Within PBEsol, a neutral W-on-Zr antisite in Zr2Ta3WC6 (space group P-3m1) (36-atom cell, from the pure elements) (remark: doubtful) is found to have an E_form of 2.36 eV.

Within MS0, a neutral carbon interstitial in Nb3Ru (space group Fm-3m) (cell size N_atoms = 32) is found to have an average DOS within approximately ±0.4 eV of the Fermi level of 0.583 states/eV per atom.

A sulfur atom occupying a fluorine lattice site (6-fold site) in K2ZnF4 (space group I4/mmm) (on 1 of 20 sublattice sites) was studied in HSE06, where its unit-cell parameter a equals 4.197 Å, its lattice constant c equals 13.15 Å, its avg. dopant–NN distance (2 neighbors) equals 2.324 Å and its relative change in volume per atom equals 5.506 %.

MnFeB8 (space group P2/m) was studied in r²SCAN+SOC, where its average DOS within approximately ±0.4 eV of the Fermi level equals 0.208 states/eV per atom, its largest on-site spin moment equals 0.724 Bohr magnetons, its maximum absolute m_orb over all atomic sites equals 0.001 Bohr magnetons and its enthalpy of mixing ΔH_mix from the Pnnm end members MnB4 and FeB4 equals -3.239 meV per atom.

melilite-type Be2Y2SiO7 was studied in optB86b-vdW, where its computed bandgap equals 5.30 eV.

A neutral indium vacancy (6-fold site) in ordered Sn0.5Ge0.5In2Se4 (space group R3m) (vs. pure elements, 28 atoms/cell) was studied in mBEEF (remark: doubtful: it includes the strain energy of another functional's geometry), where its E_form equals 0.96 eV.

Within SG4, SrMgInAl2 (space group Imm2) is found to have an average DOS within approximately ±0.4 eV of the Fermi level of 0.312 states/eV per atom.

Within PBEsol, HgTlCl (space group P4/nmm) is found to have a c44 of 4.32 GPa, a Voigt-Reuss-Hill Poisson ratio ν_VRH of 0.359, an isotropic aggregate V_P of 1.980 km/s, a v_t (polycrystal) of 0.929 km/s and a Debye temperature (elastic) of 102.4 K.